HSE06 hybrid DFT gives the complex formed by a substitutional Si impurity at the Ge site and an O vacancy (Si_Ge–V_O) in rutile germanium dioxide in P4_2/mnm (charge +1, spin 1/2, about C2v symmetry, nucleus: Ge with 6 O at 1.87 to 1.91 Å, 3.42 Å from the atom with the most spin, mean of 4 alike) (remark: this charge is never the stable one; the isotropic part lacks core polarization) a ⁷³Ge Fermi contact hyperfine interaction of -11.2 MHz and an anisotropic ⁷³Ge hyperfine coupling constant b (A∥ = a + 2b) of -0.30 MHz.
PBEsol on HSE06 geometries predicts that Hg on Ge's site in diamond-cubic Ge in Fd-3m (at the measured lattice, charge -1, spin 1/2, about Cs symmetry, nucleus: Ge with 4 Ge at 2.45 Å, 3.94 Å from the atom with the most spin, mean of 2 alike) (remark: probably depends on the cell's size; sensitive to the k-mesh; the isotropic part lacks core polarization) has a ⁷³Ge Fermi contact hyperfine interaction of -4.71 MHz and an anisotropic ⁷³Ge hyperfine coupling constant b (A∥ = a + 2b) of -1.72 MHz.
HSE06 hybrid DFT gives Ge on Zr's site next to Ta on Zr's site in monoclinic ZrO2 in P21/c (charge 0, spin 1/2, about C1 symmetry, nucleus: Ge with 3 O at 1.84 to 1.86 Å, part of the defect and with the most spin) (remark: this charge is never the stable one; the isotropic part lacks core polarization) a ⁷³Ge Fermi contact hyperfine interaction of -1065 MHz and an anisotropic ⁷³Ge hyperfine coupling constant b (A∥ = a + 2b) of -15.7 MHz.
HSE06 hybrid DFT predicts that the complex formed by a substitutional B impurity at the C site and a substitutional Ge impurity at the Si site (B_C–Ge_Si) in 4H-silicon carbide in P6_3mc (4H polytype, charge +1, spin 1, on the hexagonal site of Si and the quasi-cubic site of C, about C1 symmetry, nucleus: Ge with 3 C at 1.94 to 1.96 Å and 1 B at 2.04 Å, part of the defect, 2.04 Å from the atom with the most spin) (remark: the ground state is unsure; the isotropic part lacks core polarization) has a ⁷³Ge Fermi contact hyperfine interaction of 6.31 MHz and an anisotropic ⁷³Ge hyperfine coupling constant b (A∥ = a + 2b) of -4.64 MHz.
HSE06 hybrid DFT predicts that the complex formed by a substitutional Ge impurity at the La site and a substitutional Si impurity at the La site (Ge_La–Si_La) in hexagonal lanthanum oxide (charge -1, spin 1/2, about C1 symmetry, nucleus: Ge with 2 O at 1.91 to 1.95 Å, part of the defect and with the most spin) (remark: this charge is never the stable one; the isotropic part lacks core polarization) has a ⁷³Ge Fermi contact hyperfine interaction of 34.3 MHz and an anisotropic ⁷³Ge hyperfine coupling constant b (A∥ = a + 2b) of -26.7 MHz.
r2SCAN on HSE06 geometries gives Ge on Y's site next to interstitial O in cubic Y2O3 in Ia-3 (charge 0, spin 1/2, on the Y site with 6 O at a mean 2.28 Å, about C1 symmetry, nucleus: Ge with 4 O at 1.75 to 1.81 Å, part of the defect, 3.83 Å from the atom with the most spin) (remark: this charge is never the stable one; the isotropic part lacks core polarization) a ⁷³Ge Fermi contact hyperfine interaction of -16.6 MHz and an anisotropic ⁷³Ge hyperfine coupling constant b (A∥ = a + 2b) of -1.33 MHz.
DD-PBE0 on HSE06 geometries gives a substitutional Ni impurity at the Si site (Ni_Si) in zinc-blende SiGe (an ordered alloy, charge +1, spin 1/2, about C3v symmetry, nucleus: Ge with 1 Ni at 2.31 Å and 3 Si at 2.41 Å, 2.31 Å from the atom with the most spin) (remark: sensitive to the k-mesh; rough, as it's sensitive to the k-mesh; the isotropic part lacks core polarization) a ⁷³Ge Fermi contact hyperfine interaction of -58.7 MHz and an anisotropic ⁷³Ge hyperfine coupling constant b (A∥ = a + 2b) of -8.54 MHz.
r2SCAN on HSE06 geometries predicts that Ge on C's site next to a vacancy of C in C in Fd-3m (charge +1, spin 1/2, about C2h symmetry, nucleus: Ge with 6 C at 2.02 to 2.04 Å, part of the defect, 2.02 Å from the atom with the most spin) (remark: the isotropic part lacks core polarization) has a ⁷³Ge Fermi contact hyperfine interaction of 53.0 MHz and an anisotropic ⁷³Ge hyperfine coupling constant b (A∥ = a + 2b) of -0.81 MHz.
r2SCAN on HSE06 geometries predicts that the complex formed by a substitutional Ge impurity at the Al site and a substitutional Li impurity at the Al site (Ge_Al–Li_Al) in aluminum nitride (charge 0, spin 1/2, about Cs symmetry, nucleus: Ge with 4 N at 1.82 to 1.89 Å, part of the defect, 4.93 Å from the atom with the most spin) (remark: the isotropic part lacks core polarization) has a ⁷³Ge Fermi contact hyperfine interaction of -0.13 MHz and an anisotropic ⁷³Ge hyperfine coupling constant b (A∥ = a + 2b) of -0.12 MHz.
HSE06 hybrid DFT gives the complex formed by a substitutional Ge impurity at the Al site and a substitutional Y impurity at the Al site (Ge_Al–Y_Al) in α-alumina (charge 0, spin 1/2, about C3 symmetry, nucleus: Ge with 6 O at 1.98 to 2.12 Å, part of the defect and with the most spin) (remark: this charge is never the stable one; the isotropic part lacks core polarization) a ⁷³Ge Fermi contact hyperfine interaction of -1651 MHz and an anisotropic ⁷³Ge hyperfine coupling constant b (A∥ = a + 2b) of -0.42 MHz.